r2SCAN+rVV10 predicts that Tl4NpSe4 (C2/m) has a hole mass (at 12° from a) of 0.46 m_e, a hole mass (along b) of 0.58 m_e and a hole mass (at 12° from the normal to the ab plane) of 2.1 m_e.

r2SCAN+rVV10 predicts that Sr8P5Cl (I-4) has a hole mass (in the ab plane) of 0.91 m_e and a hole mass (along c) of 1.2 m_e.

r2SCAN+U gives Na3Cr(BO3)(PO4) (P21/m) a hole mass (at 2° from [10−1]) of 15 m_e and a hole mass (at 27° from [101]) of 38 m_e.

r2SCAN+rVV10 gives PbSeBr6 (R-3) a hole mass (in the ab plane) of 0.40 m_e and a hole mass (along c) of 0.34 m_e.